DFT results

[MACE-MPA-0 (machine-learned potential)] Al3In2BN6 [P3m1, trigonal]: formation enthalpy = -0.58 eV atom⁻¹
[optB88-vdW] SnPt3SSe7 [Pm] (remark: doubtful: it includes the strain energy of another functional's geometry): formation enthalpy = -0.36 eV atom⁻¹